First-principles data

r²SCAN+rVV10 run on Li3Hg3InSb4 (space group P-43m) finished: enthalpy of formation = -0.28 eV/atom
AFQMC on the volume (with the RPA's size correction) run on Ag2BiIO6 (space group R3, No. 146) finished: AFQMC equilibrium volume = 14.27 Å3/atom, volume correction ΔV/V from AFQMC = 4.3 %
r²SCAN+U run on MoPO4 (space group Cmcm, No. 63) finished: site magnetic moment (max.) = 1.76 μB, J_s = 0.00 T, min(E_non-FM) − E_FM = -25.8 meV per magnetic atom
r2SCAN run on ScAu2Zn (space group Fm-3m) finished: shear modulus G = 20.7 GPa, modulus of elasticity = 59 GPa
r2SCAN run on Bi3RhZrIr3O14 (space group C2/m, No. 12) finished: bulk modulus B = 215 GPa
r2SCAN run on Ag3Ge2 (space group P-6m2, No. 187) finished: ρ_calc = 8.70 g/cm^3, E_hull (compound itself excluded from the hull) = 212 meV atom⁻¹, cohesive energy of the solid = 3.06 eV/atom, density of states at the Fermi energy = 0.34 per eV per atom
r²SCAN+rVV10 run on Cu2Sn2O5 (space group P1, No. 1) (remark: the magnetic order is undecided) finished: site magnetic moment (max.) = 0.55 μB, J_s = 0.01 T, absolute DOS spin polarization at E_F = 47 %, min(E_non-FM) − E_FM = 0.0 meV per magnetic atom
r2SCAN run on L21 ScPd2Ga (2 1 1) surface finished: vacuum work function = 3.81 eV
r2SCAN run on GaMo3N5 (space group P1) finished: magnetic moment per atom = 0.00 Bohr magnetons per atom
r2SCAN run on Ba3SrO3 (space group P-1, No. 2) finished: enthalpy of formation = -2.38 eV/atom
r²SCAN+U run on LaMnHfO5 (space group C2, No. 5) finished: site magnetic moment (max.) = 3.34 μB, J_s = 0.00 T, min(E_non-FM) − E_FM = -5 meV per magnetic atom
r²SCAN+rVV10 run on ZnHfS3 (space group P2_1/m, No. 11), nonmagnetic calculation finished: enthalpy of formation = -1.40 eV/atom
r2SCAN run on Sn2C (space group Cmcm, No. 63) finished: ρ_calc = 5.77 g/cm^3, E_hull (compound itself excluded from the hull) = 360 meV atom⁻¹, cohesive energy of the solid = 4.35 eV/atom, density of states at the Fermi energy = 0.32 per eV per atom
r2SCAN run on LuFe4P2 (2 0 1) surface (space group P4_2/mnm, No. 136) finished: γ_surf = 1.78 J m-2
r2SCAN run on Mg2CrAu (space group C2/m) finished: magnetic moment per atom = 0.00 Bohr magnetons per atom
r²SCAN+rVV10 run on CuBi3 (space group P2_1/c, No. 14) finished: enthalpy of formation = 0.03 eV/atom